Calculated properties

1. monoclinic ZrO2 [P2_1/c, no. 14], Ca_Zr–Ta_Zr complex, charge -2, spin 1/2, about C1 symmetry, nucleus: O with 1 Zr at 1.98 Å, 1 Ta at 2.00 Å and 1 Ca at 2.35 Å, 2.0 Å from the atom with the most spin: HSE06 (remark: the sign means little, as η is near 1) ¹⁷O quadrupole coupling constant -1.76 MHz, quadrupolar asymmetry parameter η_Q 0.94
2. alpha-Al2O3, N_O–Zr_Al complex, charge -1, spin 1/2, about C1 symmetry, nucleus: O with 3 Al at 1.79 to 1.99 Å and 1 Zr at 2.09 Å, 2.09 Å from the atom with the most spin: r2SCAN on HSE06 geometries ¹⁷O quadrupole coupling constant -2.47 MHz, N↑ − N↓ in the atom's Voronoi cell 0.065 electrons